At the optB88-vdW level, Ta_Nb in Mo3Nb2Ti in P4/mmm, #123 (substitution level 1/8) (remark: doubtful: it includes the strain energy of another functional's geometry) shows a substitutional energy of -0.09 eV.
According to MACE-MPA-0 (machine-learned potential), the (001) surface of CaCO3 in P-1 (6.2 Å film) has a surface energy per unit area of 0.39 J/m². As measured, CaCO3 (R-3c) has a surface energy of 0.23 J/m² (single crystal, solid-vapour).
According to HSE06, a neutral O interstitial in SrLaPt2P2 in P63/mmc (36-atom cell) has a D(E) averaged from about 0.4 eV below to about 0.4 eV above EF of 0.214 states/eV per atom.
According to WC, a neutral O vacancy (site 3 of 4) in Ba3ZrTa2O9 in P4/mmm (30-atom cell) has a D(E) averaged from about 0.4 eV below to about 0.4 eV above EF of 0.283 states/eV per atom.
According to PBEsol, SrPtPoO6 in P312 has a V/N of 14.9 Å³/atom.
At the PBEsol level, Zr_Tl in OsTl2PbO6 in R-3, #148 (substitution level 1/6) (remark: doubtful) shows a cell length a of 5.997 Å and an atomic volume change ΔΩ/Ω0 of 0.388 %.
At the PBEsol level, Al_Fe in Ir5Fe in P4/mmm, #123 (substitution level 1/8) shows a D(E) averaged from about 0.4 eV below to about 0.4 eV above EF of 0.998 states/eV per atom, a spin polarization around the Fermi energy of -2.33 %, a total magnetization of the cell of 2.57 Bohr magnetons and a maximum spin magnetic moment on a single atom of 2.195 Bohr magnetons.
At the HSE06+D3 level, Al2S2Se in C2/m, #12 shows a cell length a of 20.05 Å, a b lattice parameter of 3.558 Å, a unit-cell edge length c of 6.025 Å, a theoretical density of 3.051 g cm⁻³, a nearest-neighbor distance averaged over all atoms of 2.286 Å and an interaxial angle β in the conventional cell of 93.25 deg.
According to PBEsol, AlNiPt2Co2 in P4mm, #99 has a D(E) averaged from about 0.2 eV below to about 0.2 eV above EF of 0.971 states/eV per atom, a spin polarization around the Fermi energy of -43.01 %, a Hill shear modulus of 102.7 GPa, a VRH Young's modulus of 267.2 GPa, an elastic constant C11 of 389.1 GPa and an elastic constant C12 of 118.5 GPa.
At the PBEsol level, a slab cut parallel to the (110) plane of AlNiLaMg (thickness ≈ 8 Å, indices referred to the ordered cell, Ga substituted for the outermost Al) shows a D(E) averaged from about 0.2 eV below to about 0.2 eV above EF of 0.716 states/eV per atom.
According to HSE06, Zn_Ga in Ga4Pd3Ba in P4/mmm, #123 (substitution level 1/16) has a substitutional energy of 0.37 eV.
According to PBEsol, Ir2VTe4Se2 in Cm, #8 has a net magnetization of 0.14 μ_B/atom.
At the r2SCAN level, O substituting for N (site 1 of 8) in ScInAl2N4 in P3m1 (1 in 32) shows a cell length a of 3.303 Å, a unit-cell edge length c of 21.43 Å, a mean distance between the dopant and its 4 nearest neighbours of 2.082 Å and an atomic volume change ΔΩ/Ω0 of 0.027 %.
According to LDA, an AuBaGe2(001) slab in Cmcm, #63 (11.2 Å slab) has an electron work function of 3.30 eV.
According to PBEsol, Bi substituting for Ge (5-fold site) in BaPtGe3 in I4mm (1 in 15) has a D(E) averaged from about 0.4 eV below to about 0.4 eV above EF of 0.330 states/eV per atom.
At the r2SCAN-L level, MgSc5N6 in C2/m shows a D(E) averaged from about 0.4 eV below to about 0.4 eV above EF of 0.362 states/eV per atom.